Formula	Symmetry	measured	Theory	Theoretical band gap [eV]
SnSe	R3m	SnSe (Pnma): band gap = 0.86 eV (300 K, indirect)	HSE06	0.19